First-principles data

crystal & symmetry & system & functional & remark & substitution energy [eV] \\
\hline
TiV5Sb2 & P-4m2 & Si substituting for Sb, 1 in 8 & r²SCAN & - & -0.60 \\
A15 Mo3Ge & Pm-3n, No. 223 & point defect W_Mo, 1 of 24 replaced & BLYP & doubtful: it includes the strain energy of another functional's geometry & 0.40 \\
MnN & Fm-3m & Br substituting for N, 1 in 16 & HSE & not the ground state; doubtful: it includes the strain energy of another functional's geometry & 3.96 \\
HfTaGe & I4/mmm, No. 139 & point defect Zn_Ge, 1 of 10 replaced & HSE & - & 2.11 \\
BaCaRh2Ge2 & P4mm, No. 99 & point defect Sb_Ge (site 2 of 2), 1 of 8 replaced & AM05 & doubtful: it includes the strain energy of another functional's geometry & 0.13 \\
MoSi2-type Ti2Pd & I4/mmm, No. 139 & point defect Au_Ti, 1 of 18 replaced & MACE-MPA-0 (machine-learned potential) & - & 0.20 \\
AgHg2AlSe4 & I-42m, No. 121 & point defect Zn_Hg, 1 of 8 replaced & vdW-DF2 & doubtful: it includes the strain energy of another functional's geometry & -1.47 \\
PbHg3Te4 & P-43m, No. 215 & point defect Sb_Pb, 1 of 4 replaced & LDA & doubtful & 0.85 \\
BaMg2Ag2Ga2 & R-3m, No. 166 & point defect In_Ga, 1 of 8 replaced & GGA-PBEsol & - & 0.10 \\
In2Al2PSb3 & P1, No. 1 & point defect Bi_Sb (site 2 of 3), 1 of 12 replaced & PET-OMat-S (machine-learned potential) & - & 0.49 \\
Li2Ti6O13 (lithium hexatitanate) & C2/m, No. 12 & point defect Ta_Ti (site 2 of 3), 1 of 12 replaced & vdW-DF2 & doubtful: it includes the strain energy of another functional's geometry & 0.94 \\
MgCd2SeTe2 & Imm2, No. 44 & point defect Al_Cd (next to 2 Se and 2 Te), 1 of 10 replaced & HSE & doubtful: it includes the strain energy of another functional's geometry & 1.07 \\
GaS & R-3m & Ni substituting for S, 1 in 14 & HSE & doubtful: it includes the strain energy of another functional's geometry & 3.18 \\
La5Ni5Cu2 & C2/m, No. 12 & point defect Sr_La (11-fold site), 1 of 15 replaced & PET-MAD-S 1.6 (machine-learned potential) & - & 0.79 \\
L12 CrPt3 & Pm-3m & Ta substituting for Cr, 1 in 8 & r²SCAN-L & doubtful: it includes the strain energy of another functional's geometry & -2.09 \\
ordered WS1.5Se0.5 & P3m1, No. 156 & point defect Cl_Se, 1 of 4 replaced & LDA & doubtful: it includes the strain energy of another functional's geometry & 0.64 \\